Computed values

compound  space group  method  remark  average of the 4 shortest interatomic distances from the Hf site [angstrom]
Hf3SiGe2O12  No. 3  GGA-PBE  -  1.952
NaHHf2O5  No. 8  r2SCAN+D3(BJ)  -  2.029
Sc2HfSiO7  Cm  GGA-PBE  -  1.971
Ge5HfN8  Pm  GGA-PBE  -  2.009
Hf3Si3N8  No. 6  GGA-PBEsol  -  2.006
HfSi2N4  Cc  GGA-PBE  -  2.098
Zr3HfO8  I-42m  GGA-PBE  doubtful  2.063
SnHfSiO6  P2  LDA  -  1.918
HfSi3O8  C2  GGA-PBEsol  -  1.927
Hf3Ge3N8  No. 5  r²SCAN  doubtful  2.084
GeHf2N4  No. 6  GGA-PBE  -  2.041
Hf3GeSi2N8  No. 6  GGA-PBEsol  -  2.016